Computed values

crystal & symmetry & theory & formation energy [eV/atom] \\
\hline
AlCuIN & R3m & PBE & 0.25 \\